First-principles data

crystal	case	theory	remark	F 1s core-level binding energy (CLBE, from the surface's pre-adsorption vacuum level, aligned to one measured peak) [eV]
hydroxylated monoclinic HfO2(001), with 7.6 bridging OH per nm²	F atom (bonded to B, and to Hf of the surface) of intact adsorbed BF3, coverage 0.95 per nm²	PBEsol ΔSCF on r2SCAN+rVV10 geometries	its lab check passed, but had no case like this	691.29